DFT results

Task: estimate the PBEsol result for ordered In0.6Ga0.4Te in I4/mmm.
Answer: formation enthalpy -0.2 eV/atom

Task: estimate the optB88-vdW result for the Ba-Ga-Al-Sn compound Ba5Ga2Al3Sn in P-6m2 (remark: doubtful: it includes the strain energy of another functional's geometry).
Answer: formation enthalpy -0.5 eV/atom